Computed values

Q: What does r2SCAN+rVV10 give for a gain peak (mostly the symmetric C-H stretch of CH3 bonded to N) in the infrared difference spectrum (after less before, reacting groups only, field normal to the surface, 20 cm-1 line width) of the step Ti(NMe2)4 → Ti(NMe2)3* + NMe2* on Ru(0001) with hcp-site O at one-quarter-monolayer coverage in a (2×2) arrangement (cell area 1.0 nm²) (remark: not checked against measurements; the product may have lower forms)?
A: The infrared intensity gained (per cell, as that of one line of the same height) is 65 km/mol.

Task: estimate the r2SCAN+rVV10 result for a gain peak (mostly the scissor of CH2 bonded to two C; the higher in wavenumber of 2 such) in the infrared difference spectrum (after less before, reacting groups only, field normal to the surface, 20 cm-1 line width) of the step O-H* + Ir(EtCp)(cod) → O-Ir(cod)* + EtCpH (cod = 1,5-cyclooctadiene) on α-cristobalite SiO2(101) with 4.9 single silanols per nm² (1.6 nm² cell) (remark: not checked against measurements; the product may have lower forms).
Answer: infrared intensity gained (per cell, as that of one line of the same height) 4.4 km/mol

Task: estimate the r2SCAN+rVV10 result for a gain peak (mostly the C-H stretch of CH3 bonded to N; the higher in wavenumber of 2 such) in the infrared difference spectrum (after less before, reacting groups only, field normal to the surface, 20 cm-1 line width) of the step SiMe2(NMe2)2 → SiMe2(NMe2)* + NMe2* on clean (0001) face of α-phase Al$_2$O$_3$ (cell area 1.4 nm²) (remark: not checked against measurements; other bonds also changed, which the equation doesn't show; the product may have lower forms).
Answer: infrared intensity gained (per cell, as that of one line of the same height) 9.2 km/mol

Q: What does r2SCAN+rVV10 give for a gain peak (mostly the antisymmetric deformation of CH3 bonded to Si) in the infrared difference spectrum (after less before, reacting groups only, field normal to the surface, 20 cm-1 line width) of the step O-H* + SiMe3(NMe2) → O-SiMe3* + HNMe2 on (2×1)-reconstructed Si(100) surface with each dimer capped by one OH and one H and all OH on the same side of the row (cell area 1.2 nm²) (remark: not checked against measurements; the product may have lower forms)?
A: The infrared intensity gained (per cell, as that of one line of the same height) is 5.5 km/mol.